GaAu2Gd2P in P-6m2 was studied in SevenNet-0 (machine-learned potential), where its lowest ω_opt(Γ) (< 0 if imaginary) equals -37.13 cm⁻¹. Within vdW-DF-cx, hexagonal CdS (+2% (10-10) biaxial strain) is found to have a lowest ω_opt(Γ) (< 0 if imaginary) of 37.68 cm⁻¹. Sc2CH2 in I-4m2 was studied in DFT-PBEsol, where its lowest ω_opt(Γ) (< 0 if imaginary) equals 158.2 cm⁻¹. BiCsO3 in Pm-3m was studied in PW91, where its lowest ω_opt(Γ) (< 0 if imaginary) equals 90.56 cm⁻¹. Mg3SbBi in P3m1 was studied in DFT-r2SCAN, where its lowest ω_opt(Γ) (< 0 if imaginary) equals 67.13 cm⁻¹. Within SevenNet-l3i5 (machine-learned potential), Al2O3 in P-4m2 is found to have a lowest ω_opt(Γ) (< 0 if imaginary) of -247.7 cm⁻¹. Within DFT-r2SCAN, Pb2SeTe in R-3m is found to have a lowest ω_opt(Γ) (< 0 if imaginary) of 23.46 cm⁻¹. Within PET-MAD-S 1.6 (machine-learned potential), HfSe2 in P21/c is found to have a lowest ω_opt(Γ) (< 0 if imaginary) of 37.60 cm⁻¹.